First-principles data

Calculations on F on S's site beside a vacancy of S in the same plane in free-standing monolayer 2H-MoS2 with hybrid DFT (HSE06) (remark: such sites, shapes and spins missed their lab check) yield a nearest-neighbor F–Mo distance in charge state -1 of 2.18 angstrom and a Bader net charge on fluorine in charge state -1 of -0.73 e.